Computed values

DFT-r2SCAN run on InLi2Te2 in P-3m1, no. 164 finished: net magnetic moment = 0.0 μB/atom
DFT-r2SCAN run on ordered Ga0.75Al0.25As in I-42m, no. 121 finished: net magnetic moment = 0.0 μB/atom
r²SCAN+rVV10 run on IMoSe in F-43m, no. 216 finished: net magnetic moment = 0.0 μB/atom
r²SCAN+rVV10 run on Pt3In4Sn in R-3m finished: net magnetic moment = 0.0 μB/atom
DFT-r2SCAN run on Ag3Mg2AsO6 in C2/m finished: net magnetic moment = 0.0 μB/atom
DFT-r2SCAN run on W4ZnZr in P4/nmm, no. 129 finished: net magnetic moment = 0.0 μB/atom
DFT-r2SCAN run on Ba4O10RuSn2 in I4/mmm, no. 139 (remark: the magnetic order is undecided) finished: net magnetic moment = 0.1 μB/atom
r²SCAN+rVV10 run on GeHgLi2Te4 in I-42m, no. 121 finished: net magnetic moment = 0.0 μB/atom
DFT-r2SCAN run on N3Ti4 in C2/m, no. 12 finished: net magnetic moment = 0.0 μB/atom
r²SCAN+rVV10 run on AgCd3O12P3Pd in C2/c, no. 15 finished: net magnetic moment = 0.0 μB/atom
r²SCAN+U run on MoTeO6 in P-1 finished: net magnetic moment = 0.0 μB/atom
DFT-HSE06 run on ordered Sn0.5Si0.5O2 in I4_1/amd, no. 141 finished: net magnetic moment = 0.0 μB/atom